First-principles data

Ni2PtSi (No. 69)
functional: r2SCAN
reflectance at a wavelength of 450 nm: 55 %
reflectance at a wavelength of 550 nm: 60 %
reflectance at a wavelength of 633 nm: 63 %
reflectance at a wavelength of 650 nm: 63 %

MnSbF2 (No. 166)
functional: r2SCAN+U+rVV10
reflectance at a wavelength of 450 nm: 58 %
reflectance at a wavelength of 550 nm: 53 %
reflectance at a wavelength of 633 nm: 36 %
reflectance at a wavelength of 650 nm: 59 %

Sr2Au3Ga (No. 69)
functional: r2SCAN
reflectance at a wavelength of 450 nm: 56 %
reflectance at a wavelength of 550 nm: 55 %
reflectance at a wavelength of 633 nm: 56 %
reflectance at a wavelength of 650 nm: 56 %

La3Au2Sn4 (C2/m)
functional: r2SCAN
reflectance at a wavelength of 450 nm: 46 %
reflectance at a wavelength of 550 nm: 46 %
reflectance at a wavelength of 633 nm: 45 %
reflectance at a wavelength of 650 nm: 46 %

Ca5Pt2Ge (No. 140)
functional: r2SCAN
reflectance at a wavelength of 450 nm: 48 %
reflectance at a wavelength of 550 nm: 47 %
reflectance at a wavelength of 633 nm: 52 %
reflectance at a wavelength of 650 nm: 52 %

Nb4Zn (No. 69)
functional: r2SCAN
reflectance at a wavelength of 450 nm: 53 %
reflectance at a wavelength of 550 nm: 59 %
reflectance at a wavelength of 633 nm: 63 %
reflectance at a wavelength of 650 nm: 63 %

ZrNiPt2 (No. 139)
functional: r2SCAN
reflectance at a wavelength of 450 nm: 55 %
reflectance at a wavelength of 550 nm: 50 %
reflectance at a wavelength of 633 nm: 48 %
reflectance at a wavelength of 650 nm: 48 %

FrKSb3 (No. 69)
functional: r2SCAN+rVV10
reflectance at a wavelength of 450 nm: 29 %
reflectance at a wavelength of 550 nm: 28 %
reflectance at a wavelength of 633 nm: 24 %
reflectance at a wavelength of 650 nm: 23 %